## antipolar orthorhombic (Pbca) HfO₂ doped with 3.12 cat.% Sr, charge-compensated by oxygen vacancies on 1.56% of the O sites, clamped to the polar phase's (001) plane at -1% biaxial strain, in its own lowest orientation, one quasi-random Hf31SrO63 cell
LDA results
remark: not checked against measurements
shortest pseudocubic lattice parameter: 4.932 angstrom
intermediate pseudocubic lattice parameter: 5.052 angstrom
largest pseudocubic lattice parameter: 5.141 angstrom